Computed values

PET-OMAD-S (machine-learned potential) gives IrPtSi2 [Pmn2_1, No. 31] ([100] axis strained uniaxially by -0.5%) an atomic volume of 14 Å³/atom. SevenNet-l3i5+D3(BJ) (machine-learned potential) predicts that Sn3GeO8 [Immm, No. 71] ((100)-plane biaxial strain: +0.5%) has an atomic volume of 12 Å³/atom.